Computed values

CCSD(T)//PBE0-D3(BJ) predicts that the gas-phase reaction Zn(NEt2)2 + H2O → Zn(NEt2)(OH) + HNEt2 (remark: not checked against measurements) has a ΔH_298K for the reaction of -6.7 kJ mol⁻¹.

HSE06 (relaxed in HSE06) gives one added water molecule (whole or as two hydroxyls) in amorphous In-Ga-Zn oxide (In:Ga:Zn = 1:2:1) (at a site beside a void where it rests at charge 0 as two hydroxyls, with O bonded to Ga at 1.88 Å, In at 2.18 Å, and O bonded to Ga at 1.90 Å, In at 2.33 Å, Fermi level at the conduction band minimum, against water vapour) (remark: a learned potential made the glass; not checked against measurements, and a related check on crystals missed; without dispersion; one site in one model) an E_f (q = 0) of -1.00 eV.

rev-vdW-DF2 gives thiophene adsorbed on bare Cu(111) (intact molecule, surface coverage 1.14 nm^-2) a shortest bond from adsorbate S to surface Cu of 2.50 Å.

r2SCAN+rVV10 predicts that MoCl5 adsorbed on a full inhibitor layer of butylphosphonic acid (bound by BuPO3H2 → PC4H10O3* + ½ H2; 5.9 per nm²), less one molecule per cell, on bare Mo(110) (1.54 nm² cell) (remark: not checked against measurements; the adsorbed precursor is ionized, so this holds only at about one per cell; the reference layer relaxed to a lower form) has a molecular ΔE_ads (negative for binding) of -2.31 eV.

r2SCAN predicts that the asymmetric 43.2° grain boundary (5 -8 4)/(-10 -2 1) (Σ35) in fluorite NiSi2 has an excess volume per area, ΔV/A of 0.43 Å, a min. Si-Si interatomic distance, d_min of 2.27 Å, a nearest-neighbour Si–Ni spacing (minimum) of 2.23 Å and a min. Ni-Ni interatomic distance, d_min of 2.49 Å.

optB88-vdW//rev-vdW-DF2 predicts that N(CH3)2* → CH3NCH2* + H* on the Al-terminated Al3Ta(110) surface (remark: not checked against measurements) has a reaction energy at infinite separation of the adsorbed species of 0.98 eV.

r2SCAN gives a Ga atom (with a share of the trapped electrons; neighbours O at 1.82, 1.87 and 1.94 Å; nearest metal In at 2.57 Å; 2.69 Å from the defect) at an O vacancy holding one H (charge -1; as H on metal; the missing O was bonded to 1 In, 1 Ga and 2 Zn; nearest metals Zn at 1.9 Å, Zn at 2.1 Å, In at 2.7 Å, Ga at 2.7 Å and Zn at 3.1 Å) in am-InGaZnO4 (remark: such values missed their lab check; a learned potential made the glass; metals trap two of the electrons, and in HSE06 such forms are almost never as stable as charge +1; the sign means little, as η is near 1) a ⁷¹Ga C_Q of -20.2 MHz and a quadrupolar asymmetry of 0.91.

one-shot HSE06 on r2SCAN+rVV10 orbitals and geometries predicts that a polar o-phase (Pca21) ZrO2 (100) film with 6 layers of metal ions and vacuum on both sides (bulk P along [001], H2O surface density of 3 per 26 Å² on each of the two faces) (remark: this method missed its lab check; some molecules are loosely bound and turn easily; sensitive to the arrangement of H; the k-mesh can miss a band edge) has an ionisation energy from the bulk band edge (face with the higher vacuum level) of 7.31 eV and an ionisation energy from the bulk band edge (face with the lower vacuum level) of 7.27 eV.

r2SCAN+rVV10 predicts that perovskite-phase CaTiO3 ((001) film clamped to the lattice of SrMoO3, space group Pmn21, pseudocubic axes a ≤ b) (remark: this method missed its lab check; the cell is polar, so this may be a frozen ferroelectric's response; r2SCAN+rVV10 missed a lab check of how strain shifts anatase's soft mode) has a wavenumber of the soft transverse optical phonon polarised along a of 221 cm-1, a frequency of the soft mode polarized along b of 221 cm-1, a soft-mode wavenumber along c of 158 cm-1, a soft-mode dielectric strength normalised to the sum over all polar phonons (E ∥ a) of 0.18, a soft-mode dielectric strength normalised to the sum over all polar phonons (E ∥ b) of 0.18 and a proportion of the ionic dielectric response along c arising from the soft phonon of 0.13.

DLPNO-CCSD(T)/CBS//B3LYP-D4 plus ωB97M-V/SMD solvation with no outer waters gives the aqueous ligand exchange reaction [MoO4]²⁻ + C2H4O3 → [MoO3(C2H2O3)]²⁻ + H2O (ligand, in any protonation state: glycolate) (remark: not checked against measurements, and ωB97M-V/SMD's mean absolute error on binding constants is 8.1 log units) a decadic logarithm of K_eq at 25 °C of 7.2.

r2SCAN gives polar orthorhombic (Pca21) ZrO2 with Sc on 6.25% of the cation sites and compensating vacancies on 1.56% of the O sites ((001) film at -3% biaxial strain, one quasi-random Zr30Sc2O63 cell) (remark: not checked against measurements) an orientationally averaged static dielectric constant, clamped cell of 23.5, a static dielectric constant normal to the film at fixed strain of 27.4, a one third of the trace of the optical dielectric tensor of 5.00, a clamped static relative permittivity along a (long axis) of 19.7, a static dielectric tensor component ε_22 at constant strain of 23.3 and a static dielectric constant parallel to the polarization axis c at constant strain of 27.4.

LAK + Boltzmann transport with a constant mean free path predicts that Zr2Au2In (P4/mbm) (r2SCAN-relaxed structure) (remark: the same calculation in r2SCAN missed its lab check; a component's sign depends on the scattering that is assumed; so anisotropic that a polycrystal's value can lie far from the mean) has an initial slope dρ_H/dB of the ordinary Hall resistivity for B ∥ a at 295 K (negative if electron-like) of 2.26 ×10⁻¹⁰ m³/C, a low-field ordinary Hall coeff. (295 K, B ∥ c, n-type negative) of -3.60 ×10⁻¹⁰ m³/C and a low-field ordinary Hall constant at 295 K, averaged over field directions (positive if hole-like) of 0.307 ×10⁻¹⁰ m³/C.